compound  case  functional  remark  binding energy to the surface (negative if bound) [eV]
CNMe adsorbed on α-cristobalite SiO2(101) with 4.9 single silanols per nm²  molecularly adsorbed at 0.61 per nm²  RPBE-D3//r2SCAN+rVV10  the same calculation in r2SCAN+rVV10 missed its lab check  -0.60